Simulation summary

## SrMgSbF (P4/nmm, no. 129), fluorine monovacancy
DD-RSH-CAM results
transition level above valence band (+1/0): 1.45 eV
transition level below conduction band (+1/0): 0.53 eV

## glassy O₆₀Al₄₀, chromium substituting for aluminum, mean over sites
HSE results
remark: this method failed its lab check; a learned potential made the glass; often metastable
transition level above valence band (+3/+2): 0.00 eV
transition level below conduction band (+3/+2): 5.47 eV

## Be₂PN₃ (Cmc2₁, no. 36), manganese substituting for beryllium
r2SCAN with HSE06 band edges results
transition level above valence band (+3/+2): 0.07 eV
transition level below conduction band (+3/+2): 6.26 eV
transition level above valence band (+2/+1): 0.99 eV
transition level below conduction band (+2/+1): 5.33 eV

## ScNbO₄ (Pnc2, no. 30), scandium monovacancy
HSE results
transition level above valence band (+3/+2): 0.43 eV
transition level below conduction band (+3/+2): 4.49 eV

## SrMgGe (Pnma, no. 62), vanadium substituting for magnesium
HSE results
transition level above valence band (0/-1): 0.37 eV
transition level below conduction band (0/-1): 0.03 eV

## AlVO₄ (C2/m, no. 12), vanadium antisite on the aluminum site
r2SCAN with HSE06 band edges results
transition level above valence band (+2/+1): 2.37 eV
transition level below conduction band (+2/+1): 1.50 eV
transition level above valence band (+1/0): 2.58 eV
transition level below conduction band (+1/0): 1.29 eV
transition level above valence band (0/-1): 3.24 eV
transition level below conduction band (0/-1): 0.63 eV

## rhombohedral LaAlO₃ (R3̄c, no. 167), nitrogen-strontium pair (N_O–Sr_La)
PBE0 results
remark: N_O–Sr_La(+6) may not be converged; N_O–Sr_La(+5) may not be converged
transition level above valence band (+6/+5): 0.39 eV

## BaGaSnH (P3m1), Ga vacancy
HSE results
transition level above valence band (-2/-3): 0.60 eV
transition level below conduction band (-2/-3): 0.22 eV

## monoclinic ZrO2 (P21/c), Ca on Zr's site next to N on O's site
PBE0 results
transition level above valence band (+3/+2): 1.61 eV
transition level above valence band (+2/+1): 2.25 eV

## V₂Te₂O₉ (P2₁/c, no. 14), tellurium antisite on the vanadium site, site 4e at -0.0 0.25 0.04
r2SCAN with HSE06 band edges results
transition level above valence band (+1/0): 2.35 eV
transition level below conduction band (+1/0): 0.89 eV

## CuCdAlTe₃ (Cm, no. 8), silicon substituting for aluminum
HSE results
transition level above valence band (+1/0): 0.96 eV
transition level below conduction band (+1/0): 0.55 eV
transition level above valence band (0/-1): 0.98 eV
transition level below conduction band (0/-1): 0.53 eV

## ordered ZnSe₀.₅S₀.₅ (R3m, no. 160), selenium interstitial
r2SCAN with HSE06 band edges results
transition level above valence band (+1/0): 0.28 eV
transition level below conduction band (+1/0): 2.34 eV

## fergusonite YNbO₄ (C2/c, no. 15), niobium interstitial
r2SCAN with HSE06 band edges results
transition level above valence band (+5/+4): 2.61 eV
transition level below conduction band (+5/+4): 2.63 eV
transition level above valence band (+4/+3): 2.65 eV
transition level below conduction band (+4/+3): 2.59 eV
transition level above valence band (+3/+2): 2.97 eV
transition level below conduction band (+3/+2): 2.27 eV

## c-In₂O₃, sulfur substituting for oxygen
r2SCAN with HSE06 band edges results
remark: further charges may be stable
transition level above valence band (+4/+2): 1.09 eV

## half-Heusler YPtSb, yttrium monovacancy
HSE results
transition level above valence band (0/-1): 0.01 eV
transition level below conduction band (0/-1): 0.78 eV
transition level above valence band (-1/-2): 0.05 eV
transition level below conduction band (-1/-2): 0.74 eV
transition level above valence band (-2/-3): 0.11 eV
transition level below conduction band (-2/-3): 0.68 eV

## MgCd4S5 (I-4), interstitial Cd
r2SCAN+rVV10 with HSE06 band edges results
remark: further charges may be stable
transition level above valence band (+2/+1): 2.42 eV
transition level below conduction band (+2/+1): 0.16 eV
transition level above valence band (+1/0): 2.51 eV
transition level below conduction band (+1/0): 0.08 eV

## α-FeP₄, germanium substituting for phosphorus, site 4e at 0.07 0.72 0.86
HSE results
remark: further charges may be stable
transition level above valence band (0/-1): 0.78 eV
transition level below conduction band (0/-1): 1.26 eV

## 1T-PtS₂ (P3̄m1, no. 164), bromine substituting for sulfur
HSE results
transition level above valence band (+1/0): 0.74 eV
transition level below conduction band (+1/0): 0.48 eV

## tetragonal LiBO₂, boron interstitial
DD-RSH-CAM results
remark: further charges may be stable
transition level above valence band (+3/+1): 5.20 eV
transition level below conduction band (+3/+1): 6.49 eV
transition level above valence band (+1/-1): 7.30 eV
transition level below conduction band (+1/-1): 4.39 eV
transition level above valence band (-1/-2): 8.89 eV
transition level below conduction band (-1/-2): 2.81 eV

## MgB₂C₂ (Cmce, no. 64), boron interstitial
DD-RSH-CAM results
remark: further charges may be stable
transition level above valence band (-1/-2): 1.71 eV
transition level below conduction band (-1/-2): 0.27 eV

## CaMgGe (Pnma, no. 62), nitrogen substituting for germanium
HSE results
remark: further charges may be stable
transition level above valence band (+1/0): 0.04 eV
transition level below conduction band (+1/0): 0.25 eV

## MgBe2Te3 (Cc), interstitial Be
r2SCAN+rVV10 with HSE06 band edges results
transition level above valence band (+2/+1): 1.40 eV
transition level below conduction band (+2/+1): 1.36 eV
transition level above valence band (+1/0): 1.77 eV
transition level below conduction band (+1/0): 0.98 eV
transition level above valence band (0/-1): 2.40 eV
transition level below conduction band (0/-1): 0.36 eV

## Ti₂Ni₂AlBi (I4̄2d, no. 122), nickel monovacancy
HSE results
transition level above valence band (+2/+1): 0.14 eV
transition level below conduction band (+2/+1): 0.52 eV
transition level above valence band (+1/0): 0.29 eV
transition level below conduction band (+1/0): 0.37 eV

## BaCuScTe₂Se (Cmcm, no. 63), scandium monovacancy
HSE results
remark: further charges may be stable
transition level above valence band (+1/-2): 0.15 eV
transition level below conduction band (+1/-2): 0.86 eV
transition level above valence band (-2/-3): 0.42 eV
transition level below conduction band (-2/-3): 0.59 eV